We ran r²SCAN+rVV10 on the reaction Mo(PhEt)2 → C16H19Mo* + H* (by C-H scission; Mo(PhEt)2 = bis(ethylbenzene)molybdenum) at a full inhibitor layer of butanethiol (bound by BuSH → C4H9* + S* + ½ H2; 2.7 per nm²) on clean (110) facet of W (1.48 nm² supercell) (remark: an unconfirmed saddle; the inhibitors move aside, over an unknown barrier) and found that its QTAIM charge of the reacting W atom at the transition state is 0.36 e, its QTAIM charge of the reacting C atom at the transition state is -0.24 e and its QTAIM charge of the reacting H atom at the transition state is -0.16 e.